Computed values

## ordered Ta$_{0.5}$Nb$_{0.5}$N [P$\bar{6}$], point defect C$_{N}$, 1 in 18
PET-OMat-S (machine-learned potential) results
substitutional energy: 1.67 eV

## hcp Al [P63/mmc], Mn substituting for Al, 1 in 48
DFT (LDA) results
remark: doubtful: it includes the strain energy of another functional's geometry
substitutional energy: 0.05 eV